According to r2SCAN, against HSE06's band edges, substitutional Co on the Al site in alumina (Pbcn) has a donor energy level below the bottom of the conduction band of 5.93 eV, an acceptor level above the VBM of 3.71 eV and a depth of the defect's deepest level from the nearer band edge of 3.71 eV.